DFT results

cubic palladium telluride (Pd$_7$Te) [Fm$\bar{3}$m], neutral missing Pd atom (next to 12 Pd), 32-atom simulation cell, Te-rich chemical potentials by optB86b-vdW (remark: doubtful: it includes the strain energy of another functional's geometry) => defect formation energy 1.5 eV
orthorhombic Pt-Au-Ag compound PtAu$_4$Ag(010) [Cmc2$_1$], 14.8 Å thin film by LDA => density of states within about 0.2 eV of the Fermi level 0.358 states/eV per atom
rhombohedral Ni-Sn compound Ni$_3$Sn$_4$(10$\bar{1}$1) [R$\bar{3}$m], 10.5 Å thin film by r²SCAN => density of states within about 0.2 eV of the Fermi level 0.509 states/eV per atom
tetragonal Ba-Mg-Ag compound BaMg$_6$Ag$_2$ [P4/mmm], In at the Mg position (site 2 of 3), doped with 4.17% indium by r²SCAN => mean distance from the doped site to its 12 nearest neighbours 3.174 Å, change in volume per atom -0.021 %
HfZr3Fe4Cu2 [P1] by r²SCAN => volume 15 Å³/atom
HgZnSe2 [Pna21], (100) surface, 3.6 Å film by HLE16 => theoretical smallest direct gap 2.168 eV
Sc-Pd-Ag compound Sc$_4$Pd$_2$Ag, (0001)-oriented slab, thickness ≈ 15 Å, indices referred to the ordered cell, Er substituted for the outermost Sc by r²SCAN => theoretical band gap 0.0 eV
HfGe5N8 [R-3m], neutral N vacancy (next to 4 Ge), 28-atom cell, from the pure elements by HSE (remark: doubtful: it includes the strain energy of another functional's geometry) => defect formation energy 3.0 eV
CoCu6 [R-3m] by rMS-RPBEl => density of states within about 0.4 eV of the Fermi level 0.401 states/eV per atom, spin polarisation near the Fermi level -25.62 %, largest spin moment on one atom 1.790 μB
NiAu, (001) film, about 14 Å thick, with Pd for the outermost Au by PBEsol+DMFT => largest lasting moment of a d shell in the paramagnet 0.598 μB, largest instantaneous moment of a d shell 1.049 μB, mass enhancement of the quasiparticles 2.833
monoclinic sodium manganese oxide (NaMn$_3$O$_6$) [C2/m], (010) face, 4.2 Å thin film by r²SCAN => ionization energy 5.6 eV
orthorhombic La-Ir-Au-Al compound LaIrAuAl$_5$ [Imm2] by GGA-PBEsol => density of states within about 0.4 eV of the Fermi level 0.334 states/eV per atom
Mo5RuIrAl [#25], neutral Ir-on-Ru antisite, 32-atom cell, from the pure elements by PET-OMat-S (machine-learned potential) => defect formation energy -0.1 eV
hexagonal strontium gold arsenide (SrAuAs) [P$\bar{6}$m2], (11$\bar{2}$0) face, 11.0 Å thin film by HSE (remark: doubtful: this k-mesh is coarse for a metal) => work function 3.7 eV
tetragonal barium tantalum ruthenium oxide (Ba$_2$TaRuO$_6$) [P4/mmm], neutral H interstitial, relative to the pure elements, supercell of 30 atoms by SevenNet-0 (machine-learned potential) => defect formation energy 0.2 eV
cubic copper(II) chromite [Fd$\bar{3}$m], neutral missing O atom, simulation box of 28 atoms by HSE (remark: doubtful) => net spin moment of the cell 22 μB, largest spin moment on one atom 3.023 μB
monoclinic Sn$_2$Zn$_2$SiGeO$_{10}$ [C2] by LDA (remark: doubtful: it includes the strain energy of another functional's geometry) => energy of mixing from ZnSnGeO5 and ZnSnSiO5 in the C2/c structure 4.003 meV/atom
orthorhombic Fe-Pt-Ni compound FePt$_3$Ni$_4$(010) [Immm], 7.5 Å thin film by GGA-PBEsol => surface energy 2.5 J/m2
cubic magnesium zinc cobalt sulfide (MgZnCo$_4$S$_8$) [F$\bar{4}$3m], neutral Cu interstitial, simulation box of 28 atoms by LDA => theoretical widest gap near the Fermi level 0.210 eV, theoretical gap between filled and empty levels 0.000 eV
Rh3Cu [I4/mmm], neutral Rh vacancy (site 1 of 2), 32-atom cell by r²SCAN => density of states within about 0.4 eV of the Fermi level 1.243 states/eV per atom
orthorhombic europium diiodide [Pbca] by r²SCAN => largest spin moment on one atom 6.612 μB
hexagonal titanium(II) sulfide [P$\bar{6}$m2], Au at the Ti position, substitution level 1/18 by r²SCAN => lattice constant a 3.294 Å, lattice constant c 3.214 Å, mean distance from the doped site to its 6 nearest neighbours 2.638 Å, change in volume per atom 1.819 %
rhombohedral Zr$_8$C$_3$N$_4$O [R$\bar{3}$m], Si at the C position, substitution level 1/6 by GGA-PBEsol => substitution energy 3.4 eV
tetragonal La-Co-Ga compound LaCoGa$_6$ [P4/mmm], Al at the Ga position (next to 2 Co and 3 Ga), substitution level 1/24 by r2SCAN+SOC (remark: doubtful: it includes the strain energy of another functional's geometry) => substitution energy -0.2 eV
tetragonal V-Al compound V$_3$Al [P4/mmm], Ta at the vanadium position (9-fold site), doped with 4.17% tantalum by r²SCAN => lattice constant a 3.081 Å, lattice constant c 5.865 Å, mean distance from the doped site to its 9 nearest neighbours 2.703 Å, change in volume per atom 1.209 %
D019 Co$_3$W, Y at the W position, substitution level 1/6 by GGA-PBEsol (remark: doubtful) => net spin moment of the cell 0.001 μB, spin polarisation near the Fermi level -1.49 %
trigonal zirconium cobalt nickel germanide (ZrCo$_3$Ni$_3$Ge$_6$) [P31m] by GGA-PBEsol => density of states within about 0.4 eV of the Fermi level 0.685 states/eV per atom
D019 GaFe$_3$, Ag at the Fe position, doped with 8.33% silver by GGA-PBEsol => density of states within about 0.4 eV of the Fermi level 0.745 states/eV per atom, spin polarisation near the Fermi level -24.88 %, net spin moment of the cell 23.78 μB, largest spin moment on one atom 2.278 μB
cubic Sc-Pt compound ScPt$_7$ [Fm$\bar{3}$m], neutral missing Pt atom (next to 12 Pt), simulation box of 32 atoms by r²SCAN => mean outward shift of the defect site's first shell of neighbours -0.053 Å, largest shift of a host atom 0.053 Å
CrB-type YGe(100), 8.5 Å thin film by r2SCAN+rVV10 => density of states within about 0.2 eV of the Fermi level 0.779 states/eV per atom
Hf3PdNiAuAl3 [#143], neutral antisite palladium on the hafnium sublattice (Pd_Hf), 27-atom cell by r²SCAN => mean outward shift of the defect site's first shell of neighbours -0.024 Å, largest shift of a host atom 0.249 Å
orthorhombic scandium indium aluminum nitride (Sc$_2$InAl$_2$N$_5$) [Imm2], (010) face, 8.8 Å thin film by HSE => electron affinity 1.9 eV